Crystal  Space group  Functional  Direction-averaged hole mass mh (harmonic mean) [m_e]
Lu4ZrO4Se4  C2/m  DFT-PBEsol  0.421